{"formula": "Mg2Zn3O5", "sg": "Imm2", "case": "+1.5% biaxial strain in the (010) plane", "xc": "r2SCAN", "electron effective mass [m_0]": 0.27}
{"formula": "SiO2", "sg": "C2", "case": "-3% uniaxial strain along [010], other dimensions held", "experimental value": "SiO2 (amorphous): electron mass = 0.5 m_e (film, tunnelling effective mass, thermally grown thin oxide, Fowler-Nordheim tunnelling)", "xc": "PBEsol", "electron effective mass [m_0]": 0.59}
{"formula": "Bi2O4RbTl", "sg": "C2, No. 5", "case": "under uniaxial strain of +2% in the [100] direction, other dimensions fixed", "xc": "PBE", "remark": "doubtful: the k-points may have missed a band edge, or a crossing of bands", "electron effective mass [m_0]": 0.67}
{"formula": "Al2GaN3", "sg": "P3m1, No. 156", "case": "(10-10) in-plane biaxial strain of +1.5%, no out-of-plane cell relaxation", "xc": "GLLB-SC", "electron effective mass [m_0]": 0.26}
{"formula": "BaCClNO", "sg": "P2_1/m, No. 11", "xc": "mBJ", "electron effective mass [m_0]": 1.67}
{"formula": "AlGa2InO6", "sg": "R3, No. 146", "case": "biaxial ε∥ = -0.5%, (0001) plane", "xc": "WC", "electron effective mass [m_0]": 0.24}
{"formula": "HfO6Pb2Sn", "sg": "P4/mmm, No. 123", "case": "using the Pb2TiSnO6 cell parameters", "xc": "r2SCAN", "remark": "doubtful", "electron effective mass [m_0]": 0.28}
{"formula": "GeN4OSeSi3", "sg": "P1, No. 1", "xc": "revTPSS", "remark": "doubtful", "electron effective mass [m_0]": 0.69}
{"formula": "GeO8Ti2Zr", "sg": "Imm2, No. 44", "xc": "PBE", "electron effective mass [m_0]": 0.90}
{"formula": "H2TaNbO6", "sg": "R3", "xc": "LDA", "electron effective mass [m_0]": 0.68}
{"formula": "GeO6Ti2", "sg": "C2, No. 5", "xc": "PBE+U", "electron effective mass [m_0]": 1.85}
{"formula": "SiSn", "sg": "P3m1, No. 156", "case": "biaxial ε∥ = -1.5%, (0001) plane", "xc": "LDA", "electron effective mass [m_0]": 0.18}
{"formula": "HgS6Zn5", "sg": "P3m1, No. 156", "xc": "GLLB-SC", "electron effective mass [m_0]": 0.20}
{"formula": "HNaO7P2Zn", "sg": "P-1, No. 2", "case": "uniaxially strained by +1.5% along [100]", "xc": "PBE", "electron effective mass [m_0]": 0.49}
{"formula": "SeTe2Zn3", "sg": "P3m1, No. 156", "case": "biaxial ε∥ = +2%, (0001) plane", "xc": "PBEsol", "electron effective mass [m_0]": 0.09}
{"formula": "AsO10PSb2", "sg": "C2, No. 5", "case": "under uniaxial strain of -2.25% in the [001] direction, other dimensions fixed", "xc": "revPBE+D3(BJ)", "electron effective mass [m_0]": 0.56}
{"formula": "orthorhombic CKNS", "xc": "PBEsol", "remark": "doubtful: the result may have an error that comes from the set-up or the analysis", "electron effective mass [m_0]": 0.92}
{"formula": "Mg2O4Zr", "sg": "Imma, No. 74", "case": "under uniaxial strain of +3% in the [010] direction, other dimensions fixed", "xc": "PBE", "remark": "doubtful", "electron effective mass [m_0]": 1.35}
{"formula": "B1 strontium telluride", "case": "biaxial ε∥ = +0.8%, (001) plane", "xc": "PBEsol", "remark": "doubtful", "electron effective mass [m_0]": 0.34}
{"formula": "rock-salt sodium bromide", "xc": "WC", "electron effective mass [m_0]": 0.31}
{"formula": "Mg2O3Zn", "sg": "P-3m1, No. 164", "xc": "PBE+D3(BJ)", "electron effective mass [m_0]": 0.30}
{"formula": "AlGaHfMoO8", "sg": "Cm, No. 8", "case": "biaxial ε∥ = +2.4%, (010) plane", "xc": "vdW-DF-C09", "remark": "doubtful", "electron effective mass [m_0]": 2.19}
{"formula": "GaInN2", "sg": "Cm, No. 8", "case": "uniaxially strained by +0.8% along [100]", "xc": "GLLB-SC", "electron effective mass [m_0]": 0.09}
{"formula": "half-Heusler GePtTi", "sg": "F-43m, No. 216", "xc": "PBEsol", "electron effective mass [m_0]": 0.54}
{"formula": "Zn6S5Se", "sg": "P3m1", "case": "-2% biaxial strain in the (0001) plane", "xc": "PBEsol", "electron effective mass [m_0]": 0.16}
{"formula": "Na2KBiF6", "sg": "Fm-3m", "xc": "PBE", "electron effective mass [m_0]": 1.43}
{"formula": "Na2Li3F5", "sg": "I4/mmm", "case": "-1.5% biaxial strain in the (001) plane", "xc": "PBE", "electron effective mass [m_0]": 0.76}
{"formula": "CdHgTe5Zn3", "sg": "Cm, No. 8", "case": "uniaxially strained by +3% along [001]", "xc": "PBEsol", "electron effective mass [m_0]": 0.05}
{"formula": "zirconium molybdate", "case": "nanosheet, in-plane strain: +1%, biaxial", "xc": "PBE", "electron effective mass [m_0]": 0.66}
{"formula": "ScInN2", "sg": "P4/mmm", "xc": "PBEsol", "electron effective mass [m_0]": 0.11}
{"formula": "CuGaBr4", "sg": "C2/m", "xc": "LDA", "electron effective mass [m_0]": 0.89}
{"formula": "HfCl4", "sg": "P2/c", "case": "+1% uniaxial strain along [001], other dimensions held", "xc": "PBE+D3(BJ)", "electron effective mass [m_0]": 2.79}